With r2SCAN+rVV10, we obtain for monoclinic C3H8NaO6P (space group P21/c, monoclinic) a band gap pressure coefficient of -33.5 meV/GPa, a theoretical derivative of the band gap with respect to ln V of 0.75 eV, a theoretical a_V (lowest direct gap) of 0.75 eV and a modulus of hydrostatic compression of 22.3 GPa.
Calculations on orthorhombic PdCuO2 (space group Pmna, orthorhombic) with DFT-HSE06 yield a theoretical lowest direct bandgap of 3.14 eV.
With DFT-r2SCAN, we obtain for Ti2VAl (space group P4/mmm) (remark: metallic, and in good metals electrons carry most of the heat) a bulk-to-shear modulus ratio of 2.49, a longitudinal wave speed c_L of 6.53 km/s, a transverse speed of sound of 3.34 km/s, an average sound speed v_avg of 3.74 km/s, a T_Debye of 443 K and a minimum lattice thermal conductivity of 1.2 W/m·K.
Calculations on tetragonal Cr4MoW5 (space group P4/mmm, tetragonal) with DFT-r2SCAN yield an unscreened free-electron (Drude) plasma energy of 4.93 eV, an unscreened plasma energy (minimum over polarisation directions) of 4.25 eV, a fraction of incident sunlight absorbed by an opaque specimen of 37 %, a T_vis of a 10 nm film of 14 %, a width of the hyperbolic region of 0.00 eV and a mean imaginary dielectric constant ε₂ due to interband transitions at wavelengths of 800 to 2500 nm of 56.
Calculations on La2Pt3Al5 (space group Cmc21) with DFT-r2SCAN yield a DOS(E_F) (with SOC) of 0.49 per eV per atom and a SOC-corrected cohesive energy of 5.11 eV/atom.
With DFT-r2SCAN, we obtain for VIr2Pt (space group Ama2) a V-3d N(E_F) per eV per V atom of 0.89, an Ir-5d N(E_F) per eV per Ir atom of 0.50 and a Pt-5d N(E_F) per eV per Pt atom of 0.47.
Calculations on rhombohedral NbHfCN (space group R3m, rhombohedral) with DFT-r2SCAN yield a DOS(E_F) of 0.33 per eV per atom.
With r2SCAN+rVV10, we obtain for monoclinic Ta2CrTe6 (space group C2/m, monoclinic) a theoretical electronic band gap E_g with SOC included of 0.00 eV.